| compound | space group | system | theory | result |
|---|---|---|---|---|
| strontium molybdate(IV) | Imma | +1.5% uniaxial deformation along [001], cell otherwise fixed | HSE06 | energy relative to the unstrained cell 2.655 meV/atom; uniaxial stress, positive in tension 4.485 GPa |
| Ga2Al4P5As | P3m1 | -3% biaxial strain in the (0001) plane | PET-OMAD-S (machine-learned potential) | energy relative to the unstrained cell 20.85 meV/atom; mean in-plane stress, positive in tension -5.565 GPa |
| Cu2AgI4 | P-42m | under biaxial strain of +1% in the (110) plane | MACE-MPA-0 (machine-learned potential) | energy relative to the unstrained cell 0.700 meV/atom; mean in-plane stress, positive in tension 0.327 GPa |
| HfBa2OS3 | Immm | under biaxial strain of +0.5% in the (001) plane | SevenNet-0 (machine-learned potential) | energy relative to the unstrained cell 0.657 meV/atom; mean in-plane stress, positive in tension 0.851 GPa |